Calculated properties

PbGe3Se4 (space group #6) by r²SCAN+rVV10 -> hole effective mass (harmonic mean over directions) 0.464 m0
ZrMnC (space group #119) by PBE -> magnetic moment 0.75 μB/atom
AuAlSb4O12 (space group #10) by PBE -> atomic volume 12.4 Å³ per atom
SnSSe (space group #164), +1% biaxial strain parallel to (0001) by PBE+D3(BJ) -> lowest zone-center optical phonon frequency (negative if imaginary) 28.98 cm^-1
cristobalite-type BAsO4, +1.5% biaxial strain parallel to (110) by GW (G0W0 from PBEsol) -> calculated electronic band gap 7.32 eV
MoCrC2 (space group P63/mmc) by PET-OMat-S (machine-learned potential) -> lowest zone-center optical phonon frequency (negative if imaginary) 136.8 cm^-1
B2 NiAl (space group Pm-3m), +1.6% biaxial strain in the (110) plane by WC -> mean density of states in a window of roughly ±0.2 eV centred on EF 0.420 states/eV per atom, mean Fermi velocity ⟨vF⟩ 7.259 10⁵ m/s
Cs2KCoO3 (space group P21/c) by r2SCAN -> magnetic moment 0.00 μB/atom
ScInN2 (space group #166), +2.4% biaxial strain parallel to (0001) by PBEsol (remark: without LO-TO splitting) -> highest Γ-point phonon frequency 551 cm^-1
Cs3As (space group Fm-3m) by PBE -> hole effective mass (harmonic mean over directions) 0.795 m0
BaCdAs2O7 (space group #2) by HSE06@PBE -> calculated electronic band gap 4.36 eV
TiTaNi2Al4 (space group Pmm2) by SevenNet-0 (machine-learned potential) (remark: doubtful: it relaxed to a cell whose proportions differ from the given one's by over 8%; without LO-TO splitting) -> highest Γ-point phonon frequency 334 cm^-1
LuYAl2O6 (space group #123) by revPBE -> effective mass of electrons 0.46 m0
Cd3In (space group #71), uniaxially strained by -1.6% along [100] by PBEsol -> atomic volume 22.4 Å³ per atom
WMo (space group #65), at 6 GPa by PBEsol -> atomic volume 15.3 Å³ per atom
LaYAl2O6 (space group #121), uniaxially strained by -4.5% along [001] by PBEsol -> calculated electronic band gap 3.89 eV